DFT results

r2SCAN+D3(BJ)-ATM run on C₇H₄Cl₂Se in P2₁/m finished: calculated band gap = 1.09 eV